{"compound": "AlLuIn2S6", "space_group": "R3", "method": "DFT-r2SCAN", "theoretical band gap [eV]": 2.04}
{"compound": "MgZnBe2Se4", "space_group": "I-4", "method": "PET-MAD-S 1.6+D3(BJ) (machine-learned potential)", "shear modulus (Hill average) [GPa]": 34.94, "Young's modulus (Hill average) [GPa]": 89.04, "highest zone-centre vibration of the computed cell [cm⁻¹]": 519.0, "energy of mixing from MgBeSe2 and ZnBeSe2 in the I-42d structure [meV/atom]": 7.021, "Poisson's ratio (Hill average)": 0.274, "longitudinal speed of sound in a polycrystal [km/s]": 5.077}